We ran MACE-MPA-0 (machine-learned potential) on TaHf2C2 [R-3m] and found that its shear modulus (Hill average) is 95.04 GPa, its Young's modulus (Hill average) is 245.0 GPa, its elastic constant C11 is 416.0 GPa, its elastic constant C12 is 127.2 GPa, its elastic constant C13 is 92.63 GPa and its elastic constant C33 is 310.5 GPa.
We ran MACE-MPA-0 (machine-learned potential) on ordered Cd₀.₁₂₅Zn₀.₈₇₅Te [R3m] and found that its shear modulus (Hill average) is 18.77 GPa, its Young's modulus (Hill average) is 49.31 GPa, its elastic constant C11 is 74.07 GPa, its elastic constant C12 is 31.14 GPa, its elastic constant C13 is 26.15 GPa and its elastic constant C33 is 81.33 GPa.
When TiAlBr6 [R-3] is calculated with PET-OMat-S (machine-learned potential), the shear modulus (Hill average) is 21.97 GPa, the Young's modulus (Hill average) is 51.75 GPa, the elastic constant C11 is 48.23 GPa, the elastic constant C12 is 5.92 GPa, the elastic constant C13 is 18.37 GPa and the elastic constant C33 is 67.97 GPa.
When RbCuGeF₆ [P312] is calculated with PET-MAD-S 1.6 (machine-learned potential), the shear modulus (Hill average) is 5.70 GPa, the Young's modulus (Hill average) is 16.15 GPa, the elastic constant C11 is 50.60 GPa, the elastic constant C12 is 41.76 GPa, the elastic constant C13 is 20.73 GPa and the elastic constant C33 is 36.15 GPa.
When Pb2SSe [R3m] is calculated with r2SCAN+rVV10, the shear modulus (Hill average) is 14.88 GPa, the Young's modulus (Hill average) is 39.34 GPa, the elastic constant C11 is 65.14 GPa, the elastic constant C12 is 32.57 GPa and the elastic constant C13 is 22.62 GPa.
When Ag₂LiSbTe₄ [I4̄2m] is calculated with DFT (r2SCAN), the shear modulus (Hill average) is 10.50 GPa, the Young's modulus (Hill average) is 28.29 GPa, the elastic constant C11 is 37.98 GPa, the elastic constant C12 is 24.89 GPa and the elastic constant C13 is 28.04 GPa.
When Au2Ag3 [I4/mmm] is calculated with EAM (force field), the shear modulus (Hill average) is 33.63 GPa, the Young's modulus (Hill average) is 92.36 GPa, the energy relative to the R-3m structure is 7.42 meV/atom, the Poisson's ratio (Hill average) is 0.373, the longitudinal speed of sound in a polycrystal is 3.424 km/s and the transverse speed of sound in a polycrystal is 1.541 km/s.
When MgYNO [Pca2₁] is calculated with SevenNet-0 (machine-learned potential), the shear modulus (Hill average) is 58.22 GPa, the Young's modulus (Hill average) is 148.1 GPa, the Poisson's ratio (Hill average) is 0.272, the longitudinal speed of sound in a polycrystal is 6.446 km/s, the transverse speed of sound in a polycrystal is 3.608 km/s and the elastic Debye temperature is 504.7 K.